Calculated properties

PBEsol ΔSCF on r2SCAN+rVV10 geometries gives an O atom (in O4Ru; bonded to Ru, and to Ga of the surface) of reacted RuO4 (split into O3Ru (on Ga and N) and O (on Ga)) on bare GaN (10-10) substrate (surface coverage 1.01 nm⁻²) (remark: not checked against measurements; other products may be lower; less sure, as electrons probably drifted into a level that the hole pulls down) an O 1s core-level shift (CLS) from the line of O bound to Ru in gas-phase RuO4 of -3.96 eV.
HSE06 ΔSCF on r2SCAN+rVV10 geometries gives an O atom (bonded to C and Hf; O-C 1.40 Å, O-Hf 1.93 Å) of intact adsorbed Hf(OiPr)4 on amorphous Al2O3 bearing 7.2 OH groups per square nanometer (surface coverage 0.45 nm⁻²) (remark: not checked against measurements; one small patch, and a learned potential made the glass; the surface is metastable, as it has a lower form) a core-level O 1s binding-energy shift (relative to O bonded to C and Hf in gaseous Hf(OiPr)4) of -0.53 eV.
HSE06 ΔSCF on r2SCAN geometries gives an O atom (neighbours Ga at 1.95 Å (which has 4 O), Zn at 2.09 Å (5 O), In at 2.20 Å (5 O), In at 2.23 Å (6 O); 2.53 Å from the defect) at an O vacancy holding one H (charge +1; as H on metal; the missing O was bonded to 1 In, 1 Ga and 1 Zn; nearest metals Ga at 1.8 Å, In at 2.1 Å, Zn at 2.3 Å, Ga at 3.1 Å and In at 3.7 Å) in amorphous In-Ga-Zn oxide (In:Ga:Zn = 3:2:1) (remark: not checked against measurements; a learned potential made the glass; without the cell's charged background, about 0.2 eV higher per unit of positive charge) an O 1s core-level binding energy shift relative to the O average in the defect-free film of 0.25 eV.
LAK ΔSCF on r2SCAN geometries predicts that an O atom (of a hydroxyl; neighbours Ga at 1.89 Å (which has 4 O), Zn at 2.03 Å (4 O); H at 0.969 Å; 0.97 Å from the defect) at interstitial H (charge -1; as a hydroxyl; nearest metals Ga at 2.5 Å, Zn at 2.6 Å, Ga at 2.7 Å, Zn at 2.7 Å and Zn at 2.7 Å) in Ga-Zn-O in the amorphous phase (Ga:Zn at. ratio 1:2) (remark: a learned potential made the glass; metals trap two of the electrons, and in HSE06 such forms are almost never as stable as charge +1; without the cell's charged background, about 0.2 eV higher per unit of positive charge) has an O 1s core-level binding energy shift relative to the O average in the defect-free film of 1.58 eV.